We ran r2SCAN on half-Heusler ZrIrAs (T = 300 K) and found that its 50% quantile of the κL-weighted phonon frequency distribution is 66 cm⁻¹ and its 90% quantile of the κL-weighted phonon frequency distribution is 145 cm⁻¹.
We ran r2SCAN on GdTa7O19 in #188 and found that its root-mean-square displacement of Gd along one axis at 298 K is 0.076 Å, its root-mean-square displacement of Ta along one axis at 298 K is 0.064 Å and its root-mean-square displacement of O along one axis at 298 K is 0.083 Å.
We ran r²SCAN+U on NaFePO4 in #62 (remark: without LO-TO splitting) and found that its highest Γ-point phonon frequency is 1120 cm⁻¹.
We ran r²SCAN and HSE06 on Pr2Mn2O3Se2 in #139 and found that its frequency of the highest polar LO mode is 544 cm⁻¹.
When hexagonal GdInO3 is calculated with r2SCAN, the Gd c-axis RMS displacement at 298 K is 0.070 Å, the rms vibrational amplitude of gadolinium in a direction perpendicular to c at 298 K is 0.063 Å, the In c-axis RMS displacement at 298 K is 0.059 Å, the rms vibrational amplitude of indium in a direction perpendicular to c at 298 K is 0.069 Å, the O c-axis RMS displacement at 298 K is 0.076 Å and the rms vibrational amplitude of oxygen in a direction perpendicular to c at 298 K is 0.079 Å.
We ran r²SCAN+rVV10 on CdSnSbP in Cc and found that its vibrational Helmholtz energy A_vib at 50 K is 28 meV atom⁻¹, its vibrational Helmholtz energy A_vib at 100 K is 21 meV atom⁻¹, its vibrational Helmholtz energy A_vib at 200 K is -3 meV atom⁻¹, its vibrational Helmholtz energy A_vib at 298 K is -38 meV atom⁻¹, its vibrational Helmholtz energy A_vib at 600 K is -189 meV atom⁻¹ and its vibrational Helmholtz energy A_vib at 1000 K is -448 meV atom⁻¹.
When electrons as charge carriers in C6H4CuN5 in #2 is calculated with HSE06 with spin–orbit coupling (remark: The electrons are so heavy that they may hop rather than move in bands, which the calculation assumes), the thermoelectric power (TEP) at 300 K with doping of 1e+18 per cubic centimetre is -717 uV/K, the thermoelectric power (TEP) at 300 K with doping of 1e+19 per cubic centimetre is -518 uV/K, the thermoelectric power (TEP) at 300 K with doping of 1e+20 per cubic centimetre is -320 uV/K and the thermoelectric power (TEP) at 300 K with doping of 1e+21 per cubic centimetre is -126 uV/K.
When FeAs2O6 in C2/m (at 600 K) is calculated with r²SCAN+U, the κ-weighted median phonon group velocity for transport along the most conductive direction is 3.1 km s⁻¹ and the median relaxation time τ of the heat carriers in the direction of maximum thermal conductivity is 4.0 ps.
When InGeSe3 in P-31m (at 300 K) is calculated with r²SCAN+rVV10, the 50% quantile of the κL-weighted phonon frequency distribution is 35 cm⁻¹ and the 90% quantile of the κL-weighted phonon frequency distribution is 75 cm⁻¹.
When BiTa3O9 in #11 is calculated with r2SCAN (remark: has imaginary modes), the maximum imaginary frequency in the phonon spectrum (given as negative) is -64 cm⁻¹ and the maximum phonon frequency is 961 cm⁻¹.
When free holes in Na2TiOS2 in #14 is calculated with r²SCAN with spin–orbit coupling, the thermoelectric power (TEP) at 300 K with doping of 1e+18 per cubic centimetre is 682 uV/K, the thermoelectric power (TEP) at 300 K with doping of 1e+19 per cubic centimetre is 484 uV/K, the thermoelectric power (TEP) at 300 K with doping of 1e+20 per cubic centimetre is 292 uV/K and the thermoelectric power (TEP) at 300 K with doping of 1e+21 per cubic centimetre is 125 uV/K.
When HfTiS4 in P2/m is calculated with r²SCAN with spin–orbit coupling (remark: The undoped crystal's own electrons and holes change the coefficient by 10 μV/K or more up to 10¹⁹ per cm³ at 600 K and up to 10¹⁹ at 900 K, and the second set's often at heavier doping and lower temperature too. Those values hang on the gap, and on giving electrons and holes the same relaxation time. r2SCAN usually makes a gap too narrow. HSE06 gives these bands a gap of 1.08 eV), the thermopower S at 300 K (undoped, direction of third-highest electrical conductivity) is -294 uV/K, the thermopower S at 600 K (undoped, direction of third-highest electrical conductivity) is -34 uV/K and the thermopower S at 900 K (undoped, direction of third-highest electrical conductivity) is 31 uV/K.